- RuFe$_3$Si$_4$ (No. 146): DFT (PBEsol) incompressibility 235 GPa